First-principles data

We ran HSE06 hybrid DFT on Ga$_{4}$Tl$_{4}$S$_{6}$TeSe [Cm] (remark: doubtful: it relaxed to a cell whose proportions differ from the given one's by over 8%) and found that its energy of mixing from Tl2Ga2S3Te and Tl2Ga2S3Se in the Pm structure is 0.832 meV/atom.